Computed values

crystal  space group  system  method  result
VMoN2  P-3m1  ε_biax = -1.5% in the (0001) plane  WC  density of states N(E) averaged over approximately E_F ± 0.2 eV 0.451 states/eV per atom; Fermi-surface average of v_F 5.192 10⁵ m/s; energy relative to the unstrained structure 10.01 meV atom⁻¹; mean in-plane stress σ_∥ (positive = tensile) -11.70 GPa
Cd3Zn3C2Se2  Cmm2  in the Cd3Zn3C2Te2 lattice  LDA  density of states N(E) averaged over approximately E_F ± 0.2 eV 0.218 states/eV per atom